cyclo[CCHCHCHCH] adsorbed on Si-terminated NiSi2(111) precovered with 15.6 Si per nm², 1.15 nm² cell / rev-vdW-DF2 (remark: the surface itself rearranges; the layer rearranges into a lower form than its reference) / shortest adsorbate-to-substrate C–Si bond distance 1.89 Å / longest C-C bond length in the adsorbate 1.52 Å / r_max(C–H), adsorbate-internal bonds 1.10 Å
an extra Sn atom in hydrogenated amorphous silicon carbide (SiC:H) with 42% H, charge 0, mean over cells / HSE06 on r2SCAN geometries (remark: not checked against measurements; the glass is a bond-switching model; a lower path may be missing) / activation barrier for moving 10 Å from the ground-state site 2.84 eV
amorphous GaZnO_x (Ga/Zn = 1/1), Ga atom (bonded to 4 O; 3.79 Å from the defect) at an O vacancy (charge 0; the missing O was bonded to 2 Ga and 1 Zn; nearest metals Ga at 1.6 Å, Zn at 1.7 Å, Ga at 2.8 Å, Zn at 3.0 Å and Ga at 3.2 Å) / r2SCAN (remark: not checked against measurements; a learned potential made the glass; with the core hole its sign may differ) / Ga 1s BE shift (initial state only) vs. mean Ga BE of the defect-free film -0.25 eV / ΔEB(Ga 1s, initial state) with respect to the same site in the defect-free cell -0.03 eV
V_O near the a-Al2O3/1L-WSe2 interface, 1.7 angstroms inside the Al2O3 (amorphous) from interface 1 / TASK (remark: one site in one model; a metastable level in HSE06; a lower structure may be missing; the same calculation in HSE06 missed its lab check) / +2/+1 transition energy above the valence-band top of single-layer WSe2 0.13 eV
lone In adatom on stepped Zn(0001) at the B step (triangular microfacet) / transition-state theory on PBEsol with r2SCAN+rVV10's prefactor (remark: the same calculation in r2SCAN+rVV10 missed its lab check on barriers) / jump rate per path over the step edge to the lower terrace at 25 °C 1.8e+08 s⁻¹ / jump rate per path over the step edge to the lower terrace at 100 °C 9.5e+08 s⁻¹ / jump rate per path over the step edge to the lower terrace at 250 °C 6.4e+09 s⁻¹ / jump rate per path over the step edge to the lower terrace at 400 °C 1.9e+10 s⁻¹
adsorbate-free Rh (111) facet, O atom (in C3NiO3; bonded to C; O-C 1.17 Å; one of 2 alike) of the adsorbed product of the step Ni(CO)4 → Ni(CO)3* + CO*, adsorbate coverage of 1.01 per nm² / RPBE ΔSCF on r2SCAN+rVV10 geometries (remark: its lab check passed, but had no case like this; the product may have lower forms) / O 1s core-level binding energy relative to EF (calibrated against one experimental peak) 531.22 eV
zinc blende gallium arsenide [No. 216], Au_Ga defect, charge 0, spin 1, about C3v symmetry, nucleus: Ga with 4 As at 2.43 to 2.45 Å, 4.12 Å from the atom with the most spin, mean of 3 alike / DD-PBE0 on HSE06 geometries (remark: the ground state is unsure; sensitive to the k-mesh) / N↑ − N↓ in the atom's Voronoi cell 0.003 electrons
rutile tin dioxide [No. 136], (Al_Sn + Al_Sn) complex, charge -1, spin 1/2, about Cs symmetry, nucleus: Al with 6 O at 1.89 to 2.11 Å, part of the defect, 2.11 Å from the atom with the most spin / HSE06 / quadrupole coupling constant CQ(²⁷Al) -3.49 MHz / ηQ 0.77 / N↑ − N↓ in the atom's Voronoi cell -0.007 electrons / s contribution to the site's PAW-sphere spin magnetisation -0.002 electrons / net p-electron spin within the atom's projector augmented-wave sphere -0.003 electrons / d contribution to the site's PAW-sphere spin magnetisation -0.001 electrons
monoclinic HfO2 [P21/c], Mg on Hf's site next to Nb on Hf's site, in its lowest form at each charge / r2SCAN (remark: the pair may not be bound; the supercell may bias an open shell's anisotropy; not checked against measurements) / lowest principal value of the elastic dipole tensor for q = -3, EF = E_VBM (positive = expansive) -0.7 eV / intermediate principal value of the elastic dipole tensor (positive = expansive) for charge state -3, Fermi level at the VBM 3.4 eV / largest elastic dipole eigenvalue at charge -3, Fermi energy at the valence-band maximum (positive if the lattice expands) 14.3 eV
the reaction Ni(CH3C(O)CHC(CH2)O)* → Ni* + CH3C(O)CHC(CH2)O* on Al-terminated NiAl(100) / optB88-vdW//rev-vdW-DF2 (remark: the same calculation in rev-vdW-DF2 missed its lab check) / forward barrier Ea,fwd, referenced to the adsorbed reactant 0.85 eV
HfN [Fm-3m], Ga on Hf's site, rich limits set by the pure elements or spontaneous vacancies, ignoring other compounds / optB86b-vdW on r2SCAN geometries (remark: not checked against measurements) / dissolution energy of Ga from bulk Ga (Hf-rich) 4.05 eV / dissolution energy of Ga from bulk Ga (N-rich) 2.39 eV
first transition state in the aqueous cleavage of the Si-O bond of Si(CH3)(OH)2-OSiH3 (a cluster model of a low-k organosilicate) by water, 4 further explicit waters, in pure water, associative path; at this point: Si-O forms and 2 H transfers / B3LYP-D4/C-PCM / silicon–oxygen separation along the bond to the leaving group 1.781 Å / magnitude of the imaginary vibrational frequency 643 cm^-1 / Si···O distance for the bond being formed 1.831 Å / ∠(forming bond, bond to LG) 171 °
amorphous Ga-Zn oxide (Ga:Zn = 2:1), O atom (bonded to 2 Ga and 1 Zn; 3.13 Å from the defect) at an O vacancy (charge +2; the missing O was bonded to 2 Ga and 1 Zn; nearest metals Ga at 2.1 Å, Zn at 2.1 Å, Ga at 2.5 Å, Zn at 2.8 Å and Ga at 3.1 Å) / HSE06 on r2SCAN geometries (remark: such values missed their lab check; a learned potential made the glass; includes a lasting rearrangement of the glass) / oxygen-17 quadrupolar coupling C_Q 5.53 MHz
In_Ni in a-Ni50Ta50, mean across local environments, one per site / r2SCAN (remark: this method missed its lab check; a learned potential made the glass; some hops end in hardly any well; only 1 site gave a value; sites were chosen for an easy hop of the host's atom) / vacancy-hop activation energy relative to Ni self-diffusion (migration barrier difference minus binding energy) 0.58 eV
aqueous cleavage of the Si-O bond of Si(OH)3-OSi(CH3)3 (a cluster model of a silylated oxide or low-k film) by HF, 3 additional explicit water molecules, 1 M etchant, associative mechanism / ωB97M-V/SMD//B3LYP-D4 (remark: this method missed its lab check) / electronic energy of the pre-reaction complex with respect to the separated reactants -38.7 kJ/mol / electronic energy of TS1 (Si–F bond formation and 2 H transfers) relative to the separated reactants -2.6 kJ/mol / first-intermediate (adduct) electronic energy relative to the free reactants -22.5 kJ/mol / ΔE(TS2, H transfer) relative to separated reactants -22.1 kJ/mol / INT2 (adduct) electronic energy relative to infinitely separated reactants -34.0 kJ/mol / ΔE(TS3, Si–O cleavage) relative to isolated reactants -28.0 kJ/mol
Co at the Σ9 (221)[1-10] symmetric tilt grain boundary in fcc Ir, substituting for Ir, 4.51 solute atoms per nm² / PBEsol + Landauer transport (remark: the same calculation in r2SCAN missed its lab check on pure metals' clean boundaries; the functionals differ widely on the added resistance; what a magnetic solute adds depends strongly on the functional; may not be converged) / spin-resolved specific resistance (spin up) 1.62 fΩ m² / RA_↓ 1.36 fΩ m²